Calculated properties

Compound  System  Theory  Remark  Removal energy at the easiest site found, with any ligands taken from the surface [eV]
OH-covered Si(111), one OH per surface Si, after OH→F exchange of 7.8 groups per nm²  removal of one surface atom as SiF(g), 1.15 nm² supercell  RPBE//r2SCAN+rVV10  not checked against measurements; an upper bound  4.97